{"formula": "triclinic CoCu16Ga15S8Se24", "sg": "P1", "xc": "DFT-HSE06", "theoretical bandgap energy [eV]": 0.00}